Calculated properties

crystal	symmetry	case	method	remark	result
GeO (germanium monoxide)	P212121	point defect Ga(i)	r2SCAN, against HSE06's band edges	-	donor transition level below the conduction band minimum 0.52 eV; acceptor level position above Ev 1.12 eV; depth ΔE of the deepest defect level from the closer of Ec and Ev 0.52 eV
Al2ZnGeN4	I-42m	point defect Cl(i)	r2SCAN, against HSE06's band edges	-	donor transition level below the conduction band minimum 0.72 eV; acceptor level position above Ev 3.50 eV; depth ΔE of the deepest defect level from the closer of Ec and Ev 1.53 eV
Bi3O2S3	I4/mmm	point defect Cl(i)	r2SCAN+rVV10, against HSE06's band edges	-	donor transition level below the conduction band minimum 0.08 eV; acceptor level position above Ev 0.77 eV; depth ΔE of the deepest defect level from the closer of Ec and Ev 0.08 eV
BeGeN2	Pna21	point defect Zn(i)	r2SCAN, against HSE06's band edges	-	donor transition level below the conduction band minimum 1.86 eV; acceptor level position above Ev 3.98 eV; depth ΔE of the deepest defect level from the closer of Ec and Ev 1.86 eV
AlGa3P4	P-43m	point defect Co(Ga)	r2SCAN, against HSE06's band edges	-	donor transition level below the conduction band minimum 2.06 eV; acceptor level position above Ev 0.61 eV; depth ΔE of the deepest defect level from the closer of Ec and Ev 0.61 eV
SiTeS	P21/c	point defect Co(i)	r2SCAN+rVV10, against HSE06's band edges	-	donor transition level below the conduction band minimum 1.51 eV; acceptor level position above Ev 1.87 eV; depth ΔE of the deepest defect level from the closer of Ec and Ev 1.16 eV
delafossite CuAlO2	R-3m	interstitial H	r2SCAN, against HSE06's band edges	-	donor transition level below the conduction band minimum 2.20 eV; depth ΔE of the deepest defect level from the closer of Ec and Ev 1.28 eV; acceptor level position above Ev 2.49 eV; defect formation energy of interstitial hydrogen in the +1 charge state for EF at the top of the valence band 0.42 eV
Be2CdSe3	Fdd2	point defect Li(i)	r2SCAN, against HSE06's band edges	-	donor transition level below the conduction band minimum 0.27 eV; acceptor level position above Ev 3.06 eV; depth ΔE of the deepest defect level from the closer of Ec and Ev 0.27 eV
SnCdAsP	I212121	point defect Na(i)	a hydrogen-like model (on r2SCAN+rVV10's band mass)	a hydrogen-like estimate	donor transition level below the conduction band minimum 0.00 eV; depth ΔE of the deepest defect level from the closer of Ec and Ev 0.00 eV
CdTe (cadmium telluride)	-	point defect S(i)	r2SCAN, against HSE06's band edges	-	donor transition level below the conduction band minimum 1.30 eV; depth ΔE of the deepest defect level from the closer of Ec and Ev 0.22 eV
AlInN2	Pna21	point defect Fe(In)	r2SCAN, against HSE06's band edges	-	donor transition level below the conduction band minimum 2.12 eV; depth ΔE of the deepest defect level from the closer of Ec and Ev 0.66 eV
cubic perovskite strontium titanate	-	point defect N(O)	r2SCAN, against HSE06's band edges	-	donor transition level below the conduction band minimum 1.92 eV; depth of the deepest nitrogen defect level 1.42 eV; acceptor level position above Ev 1.42 eV